When a Zr5Si3(10-10)/hexagonal NbN(10-11) junction is calculated with r2SCAN+rVV10, the interface separation energy is 3.42 J m-2, the shortest interatomic distance across the interface is 2.34 Å and the contact potential difference Φ(Zr5Si3) − Φ(NbN) is -0.0984 eV.
When Pnma SrHfO3(101) on Pm-3m SrTiO3(100), fit 3 is calculated with r2SCAN+rVV10, the interface separation energy is 3.04 J m-2, the shortest interatomic distance across the interface is 1.95 Å and the interface dipole potential is -2.70 eV.
We ran r2SCAN+rVV10 on a Sb(0001) coating on MoN-terminated MoN(11−20) (δ-MoN type) and found that its work of interfacial separation per unit area is 1.30 J m-2, its work of adhesion Wad (at most 2γ_metal) is 0.601 J m-2, its wetting angle θ is 0 deg and its interfacial separation is 2.33 Å.
We ran r2SCAN on hexagonal nickel tin arsenide Ni4SnAs3 (space group P-6m2) and found that its B0 is 142 GPa.
When a Cd(0001)/Ru(0001) junction is calculated with r2SCAN+rVV10, the interface separation energy is 2.75 J m-2, the shortest interatomic distance across the interface is 2.66 Å and the contact potential difference Φ(Cd) − Φ(Ru) is -1.13 eV.
We ran r2SCAN+rVV10 on a SrBi2O4(100)/ZnGeP2(110) junction and found that its interface separation energy is 0.442 J m-2, its shortest interatomic distance across the interface is 1.82 Å and its interface dipole potential is -1.60 eV.
We ran r2SCAN+rVV10 with HSE06 band edges on Ag(111) on WS2(0001), lattice match 2 (remark: this method failed a lab check: a barrier's change between two metals on one substrate) and found that its Schottky barrier to the conduction band is 0.408 eV and its Schottky barrier to the valence band is 1.10 eV.
We ran r2SCAN+rVV10 with HSE06 band edges on V3Si(100) on BaTe2(112) (remark: this method failed a lab check: a barrier's change between two metals on one substrate) and found that its Schottky barrier to the conduction band is 0.423 eV and its Schottky barrier to the valence band is 0.657 eV.